First-principles data

Ni7InS16 [#148] | DFT-r2SCAN | calculated bandgap energy: 0.00 eV
La4C [#221], nonmagnetic calculation | DFT-r2SCAN | heat of formation: 0.04 eV per atom
ZrTi2Al [Amm2] | DFT-r2SCAN | ρ_calc: 4.88 g cm⁻³ | energy relative to competing phases: 49 meV atom⁻¹ | cohesion energy: 4.91 eV per atom | DOS at E_F: 0.55 per eV per atom
ordered Ta1.5Nb0.5Se [#99] | r2SCAN+D4 | total magnetic moment per atom: 0.00 μB/atom
GaAsSe3 [#36] | r2SCAN+rVV10 | heat of formation: -0.37 eV per atom
MoBe(150) surface [#63] | DFT-r2SCAN | surface energy σ: 3.50 J m⁻²
Sc2RhIn(001) surface [#123] | the study of adsorption in HSE06 (starting from r2SCAN's structures) | E_ad of O using HSE06: -2.695 eV
ordered Rb0.75Na0.25Pb [#63] | DFT-r2SCAN | ρ_calc: 5.49 g cm⁻³ | energy relative to competing phases: -12 meV atom⁻¹ | cohesion energy: 2.18 eV per atom
Cd2ZnTe2Se [#36] | HSE06 with spin-orbit coupling | HSE06 spin-splitting energy ΔE at the CBM: 0.000 meV | linear spin-splitting coefficient at the conduction band minimum (HSE06): 0.04 eV Å | relative weight of the Rashba component in the HSE06 conduction-band-edge spin texture: 0.00 % | valence-band-edge valley splitting calculated with HSE06: 0.000 meV | HSE06+SOC band gap indirectness (E_dir − E_g): 0.00 eV
CsPbBr2Cl [#63] | HSEsol | heat of formation: -1.47 eV per atom
MnSbSe4 [#12] | optB86b-vdW | ρ_calc: 5.78 g cm⁻³ | energy relative to competing phases: 38 meV atom⁻¹ | DOS at E_F: 0.21 per eV per atom
CdTi3N2 [#194] | DFT-r2SCAN | heat of formation: -1.38 eV per atom
MgGeAs2 [#122] | r2SCAN+rVV10 | ρ_calc: 4.20 g cm⁻³ | energy relative to competing phases: 13 meV atom⁻¹ | cohesion energy: 3.35 eV per atom
ZrTa24W7 [Fm-3m] | DFT-r2SCAN | ρ_calc: 16.89 g cm⁻³ | energy relative to competing phases: 46 meV atom⁻¹ | cohesion energy: 7.90 eV per atom | DOS at E_F: 1.12 per eV per atom
MnCu12Ga3 [P4/mmm] | DFT-r2SCAN | ρ_calc: 8.73 g cm⁻³ | energy relative to competing phases: 29 meV atom⁻¹ | cohesion energy: 3.73 eV per atom | DOS at E_F: 0.29 per eV per atom
PdSn3 [#64], V_{Sn}× defect | DFT-PBEsol | change in total supercell magnetisation on introducing a vacancy: 0.00 Bohr magnetons
Pt2HfGe(112) surface [#63], slab: large | DFT-r2SCAN | E_ads(C) from r2SCAN: 2.91 eV | E_ads(O) from r2SCAN: -0.53 eV | E_ads(C) − E_ads(O) (r2SCAN): 3.444 eV
ZnGaAlO4 [#74] | DFT-r2SCAN | mean atomic volume: 9.9 Å3/atom
ZrCu2Al5 [#139] | DFT-r2SCAN | elastic shear modulus: 79 GPa | tensile modulus: 194 GPa
Sr2HfS4 [#55] | DFT-r2SCAN | electronic dielectric constant: 5.39 | lowest zone-centre optical mode frequency: 20 cm⁻¹ | max. Gamma-point phonon frequency (incl. LO/TO splitting): 340 cm⁻¹
Ta4SiC2 [#194] | DFT-r2SCAN | heat of formation: -0.62 eV per atom
ZnIn2SnAs4 [I-42m], In vacancy | a hydrogen-like model (on r2SCAN+rVV10's band mass) (remark: a hydrogen-like estimate) | donor ionisation energy E_C − E_D calculated with DD-RSH-CAM: 0.00 eV | DD-RSH-CAM energy separation between the deepest defect level and the nearer of the VBM and CBM: 0.00 eV
Y2NiRh(001) surface [#38] | DFT-r2SCAN | E_ads(H) from r2SCAN: -0.80 eV | E_ads of CO (r2SCAN): -2.329 eV | difference in adsorption energy (H minus CO) at the r2SCAN level: 1.53 eV
MgHg2Te3 [#9], start: HSE06 | GW (G0W0 from HSE06) | calculated bandgap energy: 1.38 eV